When CaMgMoO6Sr [F-43m] is calculated with r2SCANh, the theoretical band gap is 3.2 eV.
We ran PBEsol on AlNaS2 [C2] (in the unit cell of NaAlSe2) and found that its lowest optical phonon at the zone centre (negative if imaginary) is 67.71 cm⁻¹, its mean electronic relative permittivity is 2.553 and its long-wavelength refractive index (mean over directions) is 1.598.
We ran HSE06 on SSe2Sr3 [P-3m1] (under an applied pressure of 2 GPa) and found that its theoretical band gap is 3.1 eV.
We ran N12 on AlF6HgRb [P312] (remark: without LO-TO splitting) and found that its highest zone-center phonon frequency is 556 cm-1.
When B2NP [I-42d] is calculated with r2SCAN-L (remark: doubtful), the mean electron effective mass is 0.37 m_e.
We ran r2SCAN on PdIn2 [P4/mmm] and found that its formation energy is -0.4 eV/atom.
When LuHBr [R-3m] is calculated with rVV10, the density of states within about 0.2 eV of the Fermi level is 0.135 states/eV per atom, the shear modulus (Hill average) is 18.26 GPa, the Young's modulus (Hill average) is 47.26 GPa, the elastic constant C11 is 96.91 GPa, the elastic constant C12 is 40.22 GPa and the elastic constant C13 is 13.13 GPa.
We ran PBEsol on Ge4OS7 [P1] and found that its formation energy is -0.4 eV/atom.
We ran DD-RSH-CAM on indium tantalate (InTaO4) [Cmmm] and found that its theoretical smallest direct gap is 5.041 eV.
When Cu2GeSSe2 [Cmc21] is calculated with HLE16 (remark: doubtful), the hole mass (harmonic mean over directions) is 1.310 m_e.
When ordered Sc0.75In0.25N [Cmmm] ((001)-plane biaxial strain: +4.5%, cell clamped out of plane) is calculated with PBEsol, the energy relative to the unstrained cell is 65.00 meV/atom and the mean in-plane stress, positive in tension is 18.32 GPa.
When LiPSr [P-6m2] ((11-20)-plane biaxial strain: +2.4%, cell clamped out of plane) is calculated with CHGNet 0.3.0 (machine-learned potential), the energy relative to the unstrained cell is 7.061 meV/atom and the mean in-plane stress, positive in tension is 1.998 GPa.
We ran PBEsol on niobium monoxide (NbO) [P-6m2] and found that its lowest optical phonon at the zone centre (negative if imaginary) is 295.5 cm⁻¹.
When MgPPt5 [P4/mmm] is calculated with PET-OMat-S (machine-learned potential), the formation energy is -0.6 eV/atom.
When Fe2Ga2Ge [C2/m] is calculated with PBEsol (remark: not the ground state), the volume is 14 Å³/atom.
When HIK2Se [P21/m] is calculated with HSE06, the theoretical smallest direct gap is 4.126 eV.